Simulation summary

With DFT-r2SCAN, we obtain for WMo<sub>2</sub>O<sub>9</sub> (space group Cmmm) (remark: doubtful: the cell and its end members may not have kept one structure) an energy of mixing from WO3 and MoO3 in the P6/mmm structure of 0.942 meV/atom.
With HSE03, we obtain for W<sub>2</sub>MoO<sub>9</sub> (space group Cmmm) (remark: doubtful: it includes the strain energy of another functional's geometry) an energy of mixing from WO3 and MoO3 in the P6/mmm structure of 1.129 meV/atom.